First-principles data

At the r²SCAN+rVV10 level, the band of the Hf-Cl stretch of Cl bonded to Hf (one mode per cell) at the reacting site after the step HfCl3* → HfCl2* + Cl* (earlier: HfCl4 dissociates at its bond to Cl) on bare monoclinic HfO2(-111) (1.3 nm² cell) (remark: the product may have lower forms) shows a d_avg of the bonds involved in the stretching mode of 2.332 Å and a longitudinal Cartesian force constant between the bonded atoms of 14.8 eV/Å².
According to r²SCAN+rVV10, the band of the Si-H stretch of SiH3 bonded to O (the highest in wavenumber of 3 such; one mode per cell) at the reacting site before the step O-SiH3* + H2O → O-SiH2(OH)* + H2 (earlier: SiH3(NiPr2) binds at O-H and loses NiPr2 as HNiPr2) on amorphous InGaZnO4 surface with 6.9 OH groups per nm² (cell covering 1.2 square nanometres) (remark: one small patch, and a learned potential made the glass) has a d_avg of the bonds involved in the stretching mode of 1.480 Å and a longitudinal Cartesian force constant between the bonded atoms of 16.8 eV/Å².
At the PBEsol level, the band of the Si-O stretch of OH bonded to Si (mixed with the bend of OH bonded to Si; motion of the slab's own bonds; 5 modes per cell) at the reacting site before the step O-SiMe3* + HfCl4 → O-HfCl3* + SiMe3Cl (earlier: SiMe3(NMe2) binds at O-H and loses NMe2 as HNMe2) on low-cristobalite SiO2(101) (single-silanol coverage: 4.9 nm⁻²) (cell covering 1.6 square nanometres) shows a d_avg of the bonds involved in the stretching mode of 1.640 Å.
At the rev-vdW-DF2 level, the band of the antisymmetric N-H stretch of weakly hydrogen-bonded NH2 bonded to Si (one mode per cell) at the reacting site after the step N-H* + HfCl4 → N-HfCl3* + HCl on (10-10) face of beta-Si3N4 carrying 4.5 NH2 sites and 4.5 NH sites per nm² (cell covering 1.3 square nanometres) (remark: the product may have lower forms) shows a d_avg of the bonds involved in the stretching mode of 1.027 Å.
At the PBEsol level, the band of the B-Cl stretch of Cl bonded to B and Mo (mixed with the symmetric Mo-B stretch of B bonded to two Cl and three Mo; one mode per cell) at the reacting site after the step BCl3 → BCl2* + Cl* on clean Mo(110) surface (cell covering 1.1 square nanometres) (remark: the product may have lower forms) shows a d_avg of the bonds involved in the stretching mode of 1.846 Å.
At the r²SCAN+rVV10 level, the band of the antisymmetric N-H stretch of NH2 bonded to two Ru (2 modes per cell) at the reacting site after the step N2H4 → NH2* + NH2* (N2H4 dissociates at its N-N bond) on clean Ru(0001) surface (cell covering 1.0 square nanometres) (remark: the product may have lower forms) shows a d_avg of the bonds involved in the stretching mode of 1.017 Å and a longitudinal Cartesian force constant between the bonded atoms of 39.8 eV/Å².
According to r²SCAN+rVV10, the band of the Mo-O stretch of O bonded to two Al and Mo (mixed with the Al-O stretch of OH bonded to two Al; Al-O stretch of O bonded to two Al and Mo; one mode per cell) at the reacting site after the step O-H* + MoOCl4 → O-MoOCl3* + HCl on hydroxylated α-Al2O3(0001) surface with 15.3 bridging OH groups per nm² (cell covering 1.4 square nanometres) (remark: the product may have lower forms) has a d_avg of the bonds involved in the stretching mode of 1.877 Å and a longitudinal Cartesian force constant between the bonded atoms of 17.5 eV/Å².
At the r²SCAN+rVV10 level, the band of the symmetric Ga-Cl stretch of Cl bonded to Ga (mixed with the Si-Ga stretch of Ga bonded to two Cl and Si; motion of the slab's own bonds; one mode per cell) at the reacting site after the step GaCl3(g) → GaCl2* + Cl* (at two bonded surface atoms (bare Si and bare Si)) on H/Si(110) (H-capped everywhere but the reacting site) (cell covering 1.3 square nanometres) (remark: the product may have lower forms) shows a d_avg of the bonds involved in the stretching mode of 2.142 Å and a longitudinal Cartesian force constant between the bonded atoms of 13.1 eV/Å².
At the PBEsol level, the band of the C-H stretch of CH3 bonded to N (the highest in wavenumber of 3 such; 2 modes per cell) at the reacting site before the step NMe2* + H* → HNMe2 (earlier: HNMe2 dissociates at a bond to H) on clean Ir(111) surface (cell covering 1.0 square nanometres) shows a d_avg of the bonds involved in the stretching mode of 1.107 Å.
At the PBEsol level, the band of the antisymmetric Ti-Cl stretch of Cl bonded to Rh and Ti (one mode per cell) at the reacting site after the step TiCl3* → TiCl2* + Cl* (earlier: TiCl4 dissociates at its bond to Cl) on clean Rh(111) surface (cell covering 1.0 square nanometres) (remark: the product may have lower forms) shows a d_avg of the bonds involved in the stretching mode of 2.311 Å.
At the r²SCAN+rVV10 level, the band of the antisymmetric Ga-N stretch of N bonded to three Ga and Si (the higher in wavenumber of 2 such; one mode per cell) at the reacting site after the step SiMe3(NMe2) → SiMe3* + NMe2* on bare (10-10) facet of GaN (cell covering 1.0 square nanometres) (remark: the product may have lower forms) shows a d_avg of the bonds involved in the stretching mode of 1.980 Å and a longitudinal Cartesian force constant between the bonded atoms of 6.6 eV/Å².
At the rev-vdW-DF2 level, the band of the W-O stretch of O bonded to C and W (mixed with the symmetric W-C stretch of C bonded to Mo, O and three W; 2 modes per cell) at the reacting site after the step Mo(CO)6 → Mo(CO)5* + CO* on bare W(110) (1.1 nm² cell) (remark: the product may have lower forms) shows a d_avg of the bonds involved in the stretching mode of 2.082 Å.